crystal; space group; case; method; remark; result
CaLa2GeBr4; P-3m1; gap: G0W0, wavelength: 1064, thickness: 500; r2SCAN+rVV10 with independent particles and G0W0's gap; -; high-frequency dielectric constant ε_∞ in the independent-particle approximation 7.95
K2TiS3; Cmcm; -; DD-r2SCANH; -; DD-r2SCANH minimum direct gap minus fundamental gap 0.00 eV
PdGeO3; Pmma; -; r2SCAN+rVV10; without LO-TO splitting; highest Γ-point phonon frequency 809 cm-1
(N2O4)(Br2); P-1; -; r2SCAN+D4; -; magnetic moment per atom 0.00 μB/atom
NiGaGe; F-43m; -; r2SCAN; -; "solar absorptivity of a planar surface 35 %; plasmonic FOM (−Re ε/Im ε) at 800 nm 0.79; reflectance at 800 nm 64 %; visible light transmission (VLT) at 10 nm film thickness 26 %; ΔR between polarizations at 800 nm 0 points"
PdInGaTe3; P3m1; -; PBEsol; -; magnetic moment per atom 0.00 μB/atom
LiInI; P4/nmm; -; r2SCAN+rVV10; -; V/N 27.1 A^3/atom
MnRuAs; P-62m; -; r2SCAN; -; "ρ 8.66 g/cm3; E_compound − E_competing phases -83 meV per atom; cohesive energy 4.52 eV atom⁻¹; Fermi-level density of states 0.20 per eV per atom"
Hg2MoTe2O8; C2/c; -; HSE06; -; "high-frequency relative permittivity 3.03; frequency of the lowest-lying optic mode at the zone centre 11 cm-1; highest zone-centre vibrational frequency including the LO shift 958 cm-1"
KHfS2; R-3m; wavelength: 633, thickness: 10; PBE; -; "lowest plasma energy ħω_p over all polarisations 1.16 eV; optical transmission window width above the lowest-energy plasmon 0.78 eV; reflectance at 633 nm 10 %; plasmonic FOM (−Re ε/Im ε) at 633 nm 0.00; CIELAB lightness 47; a* 2"
Sc5Ga3O12; Ia-3d; -; r2SCAN; -; static dielectric constant κ 67.2
LiSnBr3; Cm; -; r2SCAN+rVV10; -; "ρ 4.10 g/cm3; E_compound − E_competing phases 52 meV per atom; cohesive energy 3.05 eV atom⁻¹"
NaPt3AlGe; Imm2; -; r2SCAN; -; magnetic moment per atom 0.00 μB/atom
ReCuAl; P4/nmm; -; r2SCAN+rVV10; -; V/N 13.1 A^3/atom
HgAlF4; C2/m; -; HSE06; -; magnetic moment per atom 0.00 μB/atom
ordered In0.5Al0.5F2; C2/c; -; HSE06; -; calculated energy gap 3.08 eV
Ba2BiAlO6; Fm-3m; -; r2SCAN; -; effective mass of electrons 0.17 mₑ
Li2Rh3B2; Pbam; -; r2SCAN+rVV10; -; "ρ 7.49 g/cm3; E_compound − E_competing phases -95 meV per atom; cohesive energy 5.27 eV atom⁻¹; Fermi-level density of states 0.17 per eV per atom"
CuScTe2; Fd-3m; -; HSE06; -; ΔH_f -0.84 eV atom⁻¹
BaAgO2; P4_2/mmc; -; r2SCAN, for the best-conducting or the mean polarisation; -; ħω_p of the lowest plasmon (most conductive polarisation or polarisation average) 19.96 eV
Li2Tl2SiS4; C222; -; r2SCAN, averaged at 300 K; -; ⟨m_h*⟩ 1.62 mₑ
Cs2NaSbF6; Fm-3m; -; r2SCAN; -; V/N 18.7 A^3/atom
YbClF; P4/nmm; -; r2SCAN; -; "ρ 7.34 g/cm3; E_compound − E_competing phases -45 meV per atom; cohesive energy 4.78 eV atom⁻¹"
Ba3Ga2O5Cl2; I2_13; -; r2SCAN; -; V/N 20.4 A^3/atom